crystal  space group  functional  result
monoclinic BiCa₂KCl₈  P2/m, #10  r2SCAN+rVV10  Bader volume averaged over K sites 19.9 Å^3; Bader volume averaged over Ca sites 13.6 Å^3; Bader volume averaged over Bi sites 20.3 Å^3; Bader volume averaged over Cl sites 34.8 Å^3
cubic Rh₄BaAs₁₂  Im-3, #204  DFT (r2SCAN)  Bader volume averaged over Ba sites 22.9 Å^3; Bader volume averaged over Rh sites 17.1 Å^3; Bader volume averaged over As sites 19.2 Å^3
monoclinic Al₁₁MnLa  C2/m, #12  DFT (r2SCAN)  Bader volume averaged over La sites 22.2 Å^3; Bader volume averaged over Mn sites 18.6 Å^3; Bader volume averaged over Al sites 16.6 Å^3
triclinic NiPS₄  P-1, #2  r2SCAN+rVV10  Bader volume averaged over Ni sites 14.7 Å^3; Bader volume averaged over P sites 10.3 Å^3; Bader volume averaged over S sites 29.1 Å^3
monoclinic C₁₄H₁₈O₇  P2₁, #4  r2SCAN+rVV10  Bader volume averaged over C sites 8.6 Å^3; Bader volume averaged over H sites 5.8 Å^3; Bader volume averaged over O sites 14.9 Å^3
Y2Ti3Ge4  P21/c  DFT (r2SCAN)  Bader volume averaged over Y sites 15.5 Å^3; Bader volume averaged over Ti sites 12.1 Å^3; Bader volume averaged over Ge sites 25.4 Å^3
Nb6Zn6N  Fd-3m  DFT (r2SCAN)  Bader volume averaged over Nb sites 16.1 Å^3; Bader volume averaged over Zn sites 13.8 Å^3; Bader volume averaged over N sites 10.2 Å^3
tetragonal Sn₄Pd₃Sr₂Ge  P-4m2, #115  DFT (r2SCAN)  Bader volume averaged over Sr sites 19.9 Å^3; Bader volume averaged over Pd sites 24.7 Å^3; Bader volume averaged over Sn sites 24.9 Å^3; Bader volume averaged over Ge sites 23.8 Å^3
monoclinic Bi₂TeSeI₂  Pm, #6  r2SCAN+rVV10  Bader volume averaged over Bi sites 25.7 Å^3; Bader volume averaged over Te sites 43.5 Å^3; Bader volume averaged over Se sites 37.1 Å^3; Bader volume averaged over I sites 45.9 Å^3
SiSe  Imma  r2SCAN+rVV10  Bader volume averaged over Si sites 14.5 Å^3; Bader volume averaged over Se sites 37.4 Å^3
monoclinic AgLiSb₂Se₄  P2/m, #10  DFT (r2SCAN)  Bader volume averaged over Li sites 4.2 Å^3; Bader volume averaged over Ag sites 19.6 Å^3; Bader volume averaged over Sb sites 22.0 Å^3; Bader volume averaged over Se sites 30.3 Å^3
tetragonal Al₂Ag₆Sr  P4/mmm, #123  DFT (r2SCAN)  Bader volume averaged over Sr sites 19.8 Å^3; Bader volume averaged over Ag sites 21.3 Å^3; Bader volume averaged over Al sites 16.8 Å^3
orthorhombic Ga₂NiEr  Cmcm, #63  DFT (r2SCAN)  Bader volume averaged over Er sites 15.6 Å^3; Bader volume averaged over Ni sites 15.7 Å^3; Bader volume averaged over Ga sites 17.6 Å^3
orthorhombic W₆Ta₅Hf  Immm, #71  DFT (r2SCAN)  Bader volume averaged over Hf sites 13.2 Å^3; Bader volume averaged over Ta sites 14.9 Å^3; Bader volume averaged over W sites 19.4 Å^3
triclinic V₃FeMg₂O₁₁  P-1, #2  r2SCAN+U  Bader volume averaged over Mg sites 4.9 Å^3; Bader volume averaged over Fe sites 8.1 Å^3; Bader volume averaged over V sites 7.2 Å^3; Bader volume averaged over O sites 15.1 Å^3
monoclinic Ga₂Zn₄Hf₃  C2/m, #12  DFT (r2SCAN)  Bader volume averaged over Hf sites 15.5 Å^3; Bader volume averaged over Zn sites 16.2 Å^3; Bader volume averaged over Ga sites 18.7 Å^3
ScZrTi  P-6m2  DFT (r2SCAN)  Bader volume averaged over Sc sites 14.5 Å^3; Bader volume averaged over Zr sites 23.4 Å^3; Bader volume averaged over Ti sites 26.4 Å^3
tetragonal Ni₁₂MnCr₃  P4/mmm, #123  DFT (r2SCAN)  Bader volume averaged over Cr sites 9.7 Å^3; Bader volume averaged over Mn sites 10.0 Å^3; Bader volume averaged over Ni sites 11.4 Å^3
hexagonal ZrHfMg₃  P6₃mc, #186  DFT (r2SCAN)  Bader volume averaged over Mg sites 11.9 Å^3; Bader volume averaged over Hf sites 36.6 Å^3; Bader volume averaged over Zr sites 38.3 Å^3
tetragonal ordered LaPt₂Sn₀.₅Ge₁.₅  P-4m2, #115  DFT (r2SCAN)  Bader volume averaged over La sites 21.3 Å^3; Bader volume averaged over Pt sites 23.4 Å^3; Bader volume averaged over Sn sites 18.5 Å^3; Bader volume averaged over Ge sites 16.0 Å^3
Ti2PdPt9  P4/mmm  DFT (r2SCAN)  Bader volume averaged over Ti sites 8.7 Å^3; Bader volume averaged over Pd sites 14.0 Å^3; Bader volume averaged over Pt sites 16.6 Å^3
rhombohedral PtAg₂Br₆  R-3, #148  r2SCAN+rVV10  Bader volume averaged over Ag sites 20.7 Å^3; Bader volume averaged over Pt sites 16.1 Å^3; Bader volume averaged over Br sites 29.5 Å^3
CsTiPS5  P-1  r2SCAN+rVV10  Bader volume averaged over Cs sites 35.8 Å^3; Bader volume averaged over Ti sites 9.0 Å^3; Bader volume averaged over P sites 9.8 Å^3; Bader volume averaged over S sites 31.0 Å^3
hexagonal Ga₂MnTi₆  P-62m, #189  DFT (r2SCAN)  Bader volume averaged over Ti sites 12.9 Å^3; Bader volume averaged over Mn sites 21.8 Å^3; Bader volume averaged over Ga sites 23.4 Å^3